Formula & Symmetry & Functional & Result \\
\hline
Hg₂HfI₆ & #1 & vdW-DF3-opt2 & net magnetization 0.00 μB/atom \\
Sc₂ICl₂ & #12 & DFT-HSE06 & theoretical direct gap E_g^dir 1.11 eV \\